DFT results

Compound, Symmetry, Method, Atomic volume [Å3/atom]
As2CoHgO7, "C2/c, No. 15", PBE+U, 15.7